First-principles data

formula	case	method	remark	energy of the transition state less that on the clean surface, both relative to the gas [eV]
the reaction MoOCl4* + Si* → MoOCl3* + SiCl* on Si-terminated Mo3Si(110) precovered with 8.9 Si per nm²	1.35 nm² cell	rev-vdW-DF2	this method missed its lab check on clean surfaces' barriers; only an estimate, as no saddle converged; it binds differently on the clean surface	1.26